Simulation summary

Formula  Space group  Functional  Remark  Excess enthalpy over a mechanical mixture of Pa-3 PbS2 and Pa-3 SnS2 [meV atom⁻¹]
tin lead sulfide Sn3PbS8  R-3  PET-OMat-S (machine-learned potential)  doubtful: the cell and its end members may not have kept one structure  0.286